| Crystal | Symmetry | Case | Theory | Remark | Result |
|---|---|---|---|---|---|
| wurtzite GaN | P63mc | Zn on Ga's site next to interstitial H, charge 0, C3v symmetry, atom: the defect's H, with 1 N and 1 Zn as neighbours | DFT (r2SCAN) | - | highest local vibrational mode (LVM) frequency with only this atom allowed to move 3411 cm-1; single-atom vibrational frequency along the axis of intermediate stiffness with all other atoms frozen 650 cm-1; single-atom vibrational frequency in the softest direction with all other atoms frozen 649 cm-1 |
| the aqueous cleavage of the In-Sb bond of In(OH)2(H2O)-SbH2 (a cluster model of InSb) by OH⁻ | - | 3 further explicit waters, etchant at 1 mol/L, hydrolysis | B3LYP-D4/C-PCM | this method missed its lab check; the metal has fewer neighbors than in many solids, so may react far more easily than its film; the metal may hold too few waters; ωB97M-V's barriers on metals are below measured ones | Gibbs energy change at 25 °C on going from the structure at the foot of the ωB97M-V barrier to the one at its top 140.6 kJ/mol |
| gaseous ZnEt(NHMe2) | - | name: (dimethylamine)(ethyl)zinc | ωB97M-V//ωB97X-D3(BJ) | not checked against measurements | adiabatic electron affinity (anion is a weakly bound complex of fragments) 0.68 eV |
| amorphous InGaZnO4 (cooled at 3 K/ps) | - | O atom (bonded to 1 In, 1 Ga and 2 Zn; 3.72 Å from the defect) at an O vacancy (charge 0; the missing O was bonded to 1 In, 1 Ga and 1 Zn; nearest metals In at 1.7 Å, Zn at 2.0 Å, Ga at 2.1 Å, Zn at 2.8 Å and Ga at 3.1 Å) | HSE06 on r2SCAN geometries | such values missed their lab check; a learned potential made the glass; it may ionize in a larger cell | ¹⁷O QCC (C_Q) 1.07 MHz |